Q: What does PW91 give for MoRu2Al (Fm-3m)?
A: The electronic density of states near the Fermi level (within about 0.2 eV) is 0.856 states/eV per atom and the average electron speed at the Fermi level is 2.632 10⁵ m/s.